First-principles data

According to HSE06 ΔSCF on r²SCAN geometries, Li at the Zn position complexed with In at the Zn position in wurtzite ZnO (space group P6₃mc) (charge 0, atom: Li with 4 O at 1.94 to 2.00 Å, part of the defect) (remark: such values missed their lab check, which had only other elements) has a Li 1s core-level binding energy shift relative to substitutional Li on the Zn site in charge state -1 of 0.50 eV.